ωB97X-D3(BJ) predicts that the gas-phase protolysis Co(acac)2 + (CH3)2NNH2 → Co(CH3N(CH3)NH)(acac) + Hacac (Hacac: acetylacetone (enol), acac: acetylacetonate) (remark: a ground state's spin is unsure) has a length of the new cobalt–nitrogen bond in the first reaction product of 1.84 Å, a Mayer bond order (MBO) of the newly formed Co–N bond in the first product of 1.11 and a charge on Co in the first product from Hirshfeld population analysis of 0.36 e.